At the r2SCAN level, PdPtSe$_{2}$Te$_{2}$ (010) in P2$_{1}$/c (13.0 Å film) shows a vacuum work function of 4.96 eV.